DFT results

An O atom (bonded to 3 Ga; 3.58 Å from the defect) at interstitial H (charge -1; as H on metal; nearest metals Zn at 1.6 Å, Zn at 1.7 Å, In at 3.2 Å, In at 3.4 Å and Zn at 3.4 Å) in underdense amorphous InGaZnO4 of density 5.53 g/cm³ was studied in LAK on r²SCAN geometries (remark: such values missed their lab check; a learned potential made the glass; usually not the lowest form at this charge), where its nuclear quadrupole coupling constant C_Q of ¹⁷O equals 5.23 MHz.